Simulation summary

* ScInCrO₆ (Fmm2, No. 42): LDA (remark: doubtful: it includes the strain energy of another functional's geometry) energy of mixing from In2CrO6 and Sc2CrO6 in the I-42m structure 19.94 meV/atom
* Hf₃ZrS₇Se (Pm, No. 6): r2SCAN+D3(BJ) calculated widest gap near the Fermi level 1.120 eV, calculated gap between filled and empty levels 1.120 eV
* TaNbVO₆ (Cm, No. 8): r2SCAN (remark: doubtful) electron effective mass 1.51 electron masses
* KLa2TaO6 (C2/m), Cl substituting for O (site 1 of 4), 1 in 24: MS0 (remark: doubtful: it includes the strain energy of another functional's geometry) substitution energy 4.40 eV
* HfTaS₂Se₂ (Cm, No. 8), Bi replacing Se (BiSe) (next to 3 Ta), 1 of 12 replaced: r2SCAN+D3(BJ) substitution energy 2.20 eV
* AuAl7 (Fm-3m), Ge substituting for Al (next to 12 Al), 1 in 56: PBEsol substitution energy 0.25 eV
* Cd₄ZnS₄Se (R3m, No. 160), (112̄0) surface plane, 6.1 Å thin film: r2SCAN electron affinity 3.90 eV
* ZrNiGe (Pnma), (010) surface, 3.9 Å film: r2SCAN surface energy 2.01 J/m²